{"compound": "BaPd2BiAs", "space_group": "No. 99", "method": "TPSS", "remark": "doubtful: it includes the strain energy of another functional's geometry", "mixing enthalpy with respect to P4/mmm BaPd2As2 and P4/mmm BaPd2Bi2 [meV per atom]": -3.694}
{"compound": "rhombohedral LaGaO3(11-20) surface", "space_group": "No. 167", "system": "d_slab = 8.4 Å", "method": "RPBE", "IP [eV]": 5.81}
{"compound": "rhombohedral BaTiO3", "method": "DFT-PBEsol", "remark": "doubtful", "static dielectric constant": 62.3, "experiment": "static permittivity = 500 (trigonal perovskite, 173 to 203 K, approximate, below 100 MHz)"}
{"compound": "tetragonal rutile VO2(100) surface", "system": "d_slab = 9.1 Å", "method": "DFT (r2SCAN)", "remark": "doubtful: it includes the strain energy of another functional's geometry", "surface formation energy [J/m2]": 0.74}
{"compound": "MoSeTe", "space_group": "P-6m2", "system": "neutral Te interstitial, 24-atom cell, from the pure elements", "method": "DFT (LDA)", "remark": "doubtful: it includes the strain energy of another functional's geometry", "formation energy E_f [eV]": 3.27}
{"compound": "RbCuTe(100) surface", "space_group": "No. 129", "system": "d_slab = 11.8 Å", "method": "DFT (r2SCAN)", "IP [eV]": 2.91}
{"compound": "KRbWCl6", "space_group": "No. 216", "system": "molybdenum replacing tungsten (Mo(W)), site fraction 1/4", "method": "PET-OMat-S (machine-learned potential)", "substitution energy E_sub [eV]": -0.64}
{"compound": "ordered Sn0.2Si0.8C", "space_group": "No. 44", "method": "GFN1-xTB (tight binding)", "remark": "doubtful", "effective mass of electrons [m_e]": 0.43}
{"compound": "BaScO2I(100) surface", "space_group": "No. 63", "system": "d_slab = 12.1 Å", "method": "revPBE", "IP [eV]": 5.64}
{"compound": "MoSi2", "space_group": "No. 69", "system": "manganese replacing molybdenum (Mn(Mo)), doped at 1 in 9, biaxially strained by +0.75% in the (110) plane", "method": "DFT (LDA)", "remark": "doubtful: it includes the strain energy of another functional's geometry", "substitution energy E_sub [eV]": 1.19}
{"compound": "B19 MoIr(110) surface", "system": "d_slab = 10.6 Å", "method": "DFT-PBE", "work function φ [eV]": 4.47}
{"compound": "ordered Zr0.5Ti0.5Si2", "space_group": "No. 22", "system": "tungsten replacing titanium (W(Ti)), with 25% tungsten", "method": "optB88-vdW", "average DOS within approximately ±0.4 eV of the Fermi level [states/eV per atom]": 0.305}
{"compound": "CaMoO4(001) surface", "space_group": "No. 88", "system": "d_slab = 5.5 Å", "method": "hybrid DFT (HSE06)", "IP [eV]": 8.41}
{"compound": "Fe4MnCo2Pt", "space_group": "P4/mmm", "method": "optB88-vdW", "remark": "doubtful: it includes the strain energy of another functional's geometry", "mixing enthalpy with respect to P4/mmm Fe4Co3Pt and P4/mmm Fe4Mn3Pt [meV per atom]": 7.271}
{"compound": "ordered TiGe0.25Si1.75", "space_group": "No. 5", "system": "neutral interstitial oxygen (O(i)), 24-atom supercell", "method": "DFT-PBEsol", "average DOS within approximately ±0.4 eV of the Fermi level [states/eV per atom]": 0.358}
{"compound": "SnGe3AsS2Cl", "space_group": "No. 6", "method": "HSE06@PBE", "computed electronic band gap [eV]": 0.84}
{"compound": "cristobalite-type BPO4", "system": "neutral phosphorus self-interstitial (P(i)), 30-atom supercell", "method": "HSE06@PBE", "computed max. energy gap near EF [eV]": 2.585, "computed occupied-unoccupied gap [eV]": 2.585, "total magnetization of the cell [μB]": 1, "maximum local spin moment [μB]": 0.313}
{"compound": "ordered MoS0.75Te0.25Se", "space_group": "No. 6", "method": "rev-vdW-DF2", "average volume per atom [A^3/atom]": 20.1}
{"compound": "PbSnSe2", "space_group": "No. 166", "system": "neutral selenium self-interstitial (Se(i)), 28 atoms per supercell, pure elements as reference", "method": "MACE-MPA-0 (machine-learned potential)", "formation energy E_f [eV]": 1.42}
{"compound": "zinc-blende Si0.5Ge0.5", "space_group": "No. 216", "method": "hybrid DFT (HSE06)", "computed electronic band gap [eV]": 1.18, "experiment": "Si0.5Ge0.5 (alloy, amorphous): optical gap = 1.45 eV (film, hydrogenated a-Si,Ge:H, about 50 at.% Ge, glow discharge, Tauc plot)"}
{"compound": "In4Ga2AsP5", "space_group": "No. 8", "method": "MACE-MPA-0 (machine-learned potential)", "longitudinal wave velocity of the polycrystalline aggregate [km/s]": 4.922, "isotropic aggregate VS [km/s]": 2.601, "elastic-constant Debye temperature TD [K]": 295.4}
{"compound": "ordered PdSi0.5Ge0.5", "space_group": "No. 26", "system": "gallium replacing silicon (Ga(Si)), site fraction 1/8", "method": "DFT-PBEsol", "lattice parameter a [angstrom]": 3.471, "cell parameter along the b axis [angstrom]": 6.196, "c lattice constant [angstrom]": 5.665, "average nearest-neighbor distance at the 8-coordinate dopant site [angstrom]": 2.661, "lattice volume change on a per-atom basis [%]": 0.279}
{"compound": "PbBr2", "space_group": "No. 164", "system": "sheet, 2L", "method": "DFT (r2SCAN)", "IP [eV]": 7.18}
{"compound": "rutile SnO2", "space_group": "No. 136", "system": "indium replacing tin (In(Sn)), doped at 1 in 8, biaxially strained by +3% in the (001) plane", "method": "DFT (LDA)", "lattice parameter a [angstrom]": 4.872, "average nearest-neighbor distance at the 6-coordinate dopant site [angstrom]": 2.139, "lattice volume change on a per-atom basis [%]": 0.664}
{"compound": "ordered W0.5Mo0.5SSe", "space_group": "No. 156", "method": "r2SCAN+D3(BJ)", "lattice parameter a [angstrom]": 3.232, "c lattice constant [angstrom]": 25.44}
{"compound": "chalcopyrite CuGaS2(110) surface", "system": "d_slab = 7.5 Å", "method": "DFT (r2SCAN)", "surface formation energy [J/m2]": 0.55}
{"compound": "GaAlSbAs", "space_group": "R3m", "system": "(11-20) surface, 6.3 Å film", "method": "DFT (r2SCAN)", "electron affinity (EA) [eV]": 4.82}
{"compound": "In3GaAl2N6", "space_group": "No. 8", "system": "neutral interstitial oxygen (O(i)), 36 atoms per supercell, pure elements as reference", "method": "DFT-PBE", "formation energy E_f [eV]": 0.14}
{"compound": "Y3Sc2InN6", "space_group": "No. 10", "method": "DFT-PBEsol", "lattice parameter a [angstrom]": 5.745, "cell parameter along the b axis [angstrom]": 3.333, "c lattice constant [angstrom]": 8.151}
{"compound": "WP", "space_group": "P-6m2", "system": "(11-20) surface, 9.6 Å film", "method": "DFT (LDA)", "work function φ [eV]": 4.97}
{"compound": "KVSe2", "space_group": "C2/c", "system": "(001) surface, 5.2 Å film", "method": "DFT-PBEsol", "surface formation energy [J/m2]": 0.77}
{"compound": "Co3NiSi8", "space_group": "No. 139", "method": "DFT (r2SCAN)", "average DOS within approximately ±0.4 eV of the Fermi level [states/eV per atom]": 0.251}